DFT results

r2SCAN+SOC run on B11 ZrAg, In(Ag), 1 out of 16 (remark: doubtful: it includes the strain energy of another functional's geometry) finished: energy of substitution = -0.1 eV
DFT (PBEsol) run on Ti2PtNiSi2 (Pmn21, orthorhombic), Ag(Pt), 1 out of 4 finished: energy of substitution = 2.5 eV
r2SCAN+D3(BJ) run on Mo2S2SeTe (P3m1, trigonal), Bi(Te), 1 out of 4 finished: energy of substitution = 1.3 eV
PET-MAD-S 1.6 (machine-learned potential) run on MgSc2Ga2 (P4/mbm), Pb substituting for Mg, 1 in 6 finished: energy of substitution = 0.0 eV
DFT (PBE) run on La2FeCoSi2 (P-4m2), Ge substituting for Si, 1 in 8 finished: energy of substitution = 0.3 eV
DFT (LDA) run on Co8GeSi7 (R3, rhombohedral), Au(Co) (site 4 of 4), 1 out of 16 (remark: doubtful: it includes the strain energy of another functional's geometry) finished: energy of substitution = 2.8 eV
DFT (PBE) run on In2GaAsSb2 (P3m1, trigonal), Si(Sb) (next to 1 Ga and 3 In), 1 out of 12 (remark: doubtful: it includes the strain energy of another functional's geometry) finished: energy of substitution = 0.8 eV
DFT (PBEsol) run on Li2O (R-3m, rhombohedral), Cd(Li), doped at 1 in 16, biaxially strained by +1.6% in the (111) plane finished: energy of substitution = 4.9 eV
SevenNet-0 (machine-learned potential) run on HfZrSi2O8 (I-4m2, tetragonal), Al(Si) (site 1 of 2), 1 out of 6 finished: energy of substitution = 2.2 eV
PBE+D3 run on ZnAl2O4 spinel (Fd-3m), Li substituting for Zn, 1 in 4 (remark: doubtful: it includes the strain energy of another functional's geometry) finished: energy of substitution = 0.8 eV
DFT (PBE) run on Pb2AlTaO6 (P4/mmm), Ru substituting for Ta, 1 in 4 (remark: doubtful) finished: energy of substitution = 7.4 eV
PBE+D3(BJ) run on Ta2SSe3 (P3m1, trigonal), Br(Se) (site 3 of 3), 1 out of 12 finished: energy of substitution = -0.6 eV
PET-MAD-S 1.6 (machine-learned potential) run on InGaSbAs (R3m, rhombohedral), Cd(In), 1 out of 7 finished: energy of substitution = 0.5 eV
PET-OMat-S+D3(BJ) (machine-learned potential) run on Hf2ZrSe6 (C2/m, monoclinic), Bi(Se) (next to 3 Hf), 1 out of 36 finished: energy of substitution = 2.8 eV
DFT (PBEsol) run on GaAlN2 (R3m, rhombohedral), P(N) (next to 1 Al and 3 Ga), 1 out of 14 (remark: doubtful: it includes the strain energy of another functional's geometry) finished: energy of substitution = 2.7 eV
MACE-MPA-0 (machine-learned potential) run on SrGaAl2Si (P-3m1, trigonal), Au(Ga), 1 out of 8 finished: energy of substitution = -0.7 eV